DFT results

Q: What does r2SCAN+rVV10 give for C8H18N2NiP2S2 in P21/c?
A: The formation energy is -0.16 eV/atom.

Q: What does r2SCAN+rVV10 give for K3Ag3Nb2S8 in C2/c?
A: The formation energy is -1.01 eV/atom.

Q: What does r2SCAN give for Sc3IrZn3Ge2 in P-62m?
A: The formation energy is -0.74 eV/atom.

Task: estimate the r2SCAN+U result for double perovskite NaLaFeWO6.
Answer: formation energy -2.57 eV/atom

Task: estimate the r2SCAN result for MgAgGa in P-6m2.
Answer: formation energy -0.14 eV/atom

Q: What does r2SCAN give for Sr12Au6N in R-3?
A: The formation energy is -0.62 eV/atom.

Q: What does r2SCAN give for Sc4IrTe in Pnma?
A: The formation energy is -0.92 eV/atom.

Task: estimate the r2SCAN result for Ti4V4Mo3 in C2/m.
Answer: formation energy -0.04 eV/atom

Task: estimate the r2SCAN result for LaPdIn4 in Cmcm.
Answer: formation energy -0.64 eV/atom

Task: estimate the r2SCAN+rVV10 result for Sn4SbTe5 in I4/m.
Answer: formation energy -0.20 eV/atom

Q: What does r2SCAN+rVV10 give for FrHfCl14 in P1?
A: The formation energy is -1.05 eV/atom.

Q: What does r2SCAN give for TaRhPtCu in I-4m2?
A: The formation energy is -0.60 eV/atom.

Task: estimate the r2SCAN result for Ca3Pd4In2 in C2/m.
Answer: formation energy -0.72 eV/atom

Task: estimate the r2SCAN result for Zr2Si in Pnma.
Answer: formation energy -0.70 eV/atom
In the lab, Zr2Si (CuAl2 type, I4/mcm) shows a formation enthalpy of -50 kcal/mol (298 K).

Q: What does r2SCAN give for Y3NiAl3Si2 in P-62m?
A: The formation energy is -0.76 eV/atom.

Q: What does r2SCAN give for LaMn2P2 in I4/mmm?
A: The formation energy is -1.05 eV/atom.

Task: estimate the r2SCAN+rVV10 result for C2H2O4Pb in P212121.
Answer: formation energy -1.07 eV/atom

Task: estimate the r2SCAN result for SrIr2In3 in Cmcm.
Answer: formation energy -0.40 eV/atom

Q: What does r2SCAN give for La3WC3 in Cmcm?
A: The formation energy is -0.26 eV/atom.

Task: estimate the r2SCAN+rVV10 result for PtIr2Te6 in C2/m.
Answer: formation energy -0.32 eV/atom

Q: What does r2SCAN give for Y12Ni5Bi in Immm?
A: The formation energy is -0.36 eV/atom.

Q: What does r2SCAN give for RbEuF3 in R-3c?
A: The formation energy is -3.55 eV/atom.

Task: estimate the r2SCAN result for InAlRuO6 in P-31c.
Answer: formation energy -1.79 eV/atom

Q: What does r2SCAN give for BaNiCuSi in P-3m1?
A: The formation energy is -0.37 eV/atom.